Calculated properties

crystal & system & theory & remark & log10 uptake-rate ratio, Cu(111) over SiO₂, at 150 °C (lower bound) & log10 uptake-rate ratio, Cu(111) over SiO₂, at 250 °C (lower bound) & log10 uptake-rate ratio, Cu(111) over SiO₂, at 350 °C (lower bound) & maximum log10 ratio of uptake rates, Cu(111) over SiO₂, at 150 °C (upper bound) & maximum log10 ratio of uptake rates, Cu(111) over SiO₂, at 250 °C (upper bound) & maximum log10 ratio of uptake rates, Cu(111) over SiO₂, at 350 °C (upper bound) \\
\hline
bare Cu(111) versus amorphous SiO2 with 4.1 OH per nm² & initial uptake of HfCl4 after the inhibitor bis(dimethylamino)dimethylsilane (100 Pa; a full layer wherever it stays), precursor at 10 Pa & transition-state theory on optB88-vdW//r2SCAN+rVV10 (no better than guessing on published processes) & r2SCAN+rVV10 missed its lab check on sticking probabilities; first steps on ideal surfaces, not a film's selectivity; one patch of a glass that a learned potential made; the limits are for a further step that takes 1 s or no time; the slab has a lower form; this approach missed its lab check on selectivity; uptake on SiO2 is rough & -8.0 & -9.2 & -9.7 & 0.0 & 0.4 & 0.9 \\